DFT results

formula, space group, system, functional, mean density of states in a window of roughly ±0.2 eV centred on EF [states/eV per atom]
Ti2TaNbN4, "R3m, rhombohedral", "biaxial ε∥ = +1.6%, (0001) plane", LAK, 0.427
TaWAl6, "C2/m, monoclinic", -, GGA-PBEsol, 0.400